[DFT (PBEsol)] fully passivated Si(100)-2×1 with one NH2 on each dimer atom along one side of the row and one H on each along the other, band of the bend of SiH bonded to three Si (mixed with the Si-N stretch of NH2 bonded to Si; 7 modes per cell) at the reacting site after the step N-H* + HfCl4 → N-HfCl3* + HCl, computational cell 1.2 nm² in area (remark: the product may have lower forms; less sure, as it couples to atoms that were held): harmonic vibrational frequency (intensity-weighted average) = 583 cm^-1
[r2SCAN+rVV10] α-cristobalite SiO2(101) surface with 4.9 single silanol groups per nm², loss peak (mostly the O-H stretch of weakly hydrogen-bonded OH bonded to Si) in the infrared difference spectrum (after less before, reacting groups only, field normal to the surface, 20 cm-1 line width) of the step O-H* + HfCl4 → O-HfCl3* + HCl, computational cell 1.6 nm² in area (remark: such values missed their lab check in r2SCAN+rVV10; the product may have lower forms): harmonic vibrational wavenumber ν̃ = 3696 cm^-1